We ran PBE0 on Hg2BeSeTe2 (P3m1) and found that its computed band gap is 1.06 eV.
When Co2NiAl3 (P3m1) is calculated with PBEsol+DMFT, the largest lasting moment of a d shell in the paramagnet is 1.188 μB, the largest instantaneous moment of a d shell is 1.740 μB and the mass enhancement of the quasiparticles is 2.387.
When Sc4RuNi2Zn (R-3m) is calculated with r2SCAN+rVV10, the energy of formation is -0.51 eV/atom.
We ran HSE06+D3 on ZnGeO3 (P21/m) and found that its density is 5.032 g/cm³, its mean distance to the nearest neighbour is 1.790 Å, its lattice constant a is 5.539 Å, its lattice constant b is 2.993 Å, its lattice constant c is 7.485 Å and its β of the conventional cell is 98.36 °.